Calculated properties

1. pristine copper (111) substrate, surface Cu atom (bonded to 9 Cu, and to Si of the adsorbate; level with the adsorbate-free surface's top heavy atom; Cu-Cu 2.48 to 2.55 Å, Cu-adsorbate Si 2.73 Å) beside the adsorbed product of the step SiH2Cl2 → SiH2Cl* + Cl*, adsorption density 1.14 nm⁻²: RPBE ΔSCF on r2SCAN+rVV10 geometries (remark: its lab check passed, but had no case like this; the product may have lower forms) Cu 2p3/2 core-level binding energy relative to EF (calibrated against one experimental peak) 932.62 eV, Cu 2p3/2 core-level shift with respect to the substrate line -0.19 eV